First-principles data

crystal & space group & system & method & computed bandgap energy [eV] \\
\hline
CsVSe$_{2}$(001) surface & C2/c, No. 15 & 10.6 Å thick film & PBEsol & 0.24 \\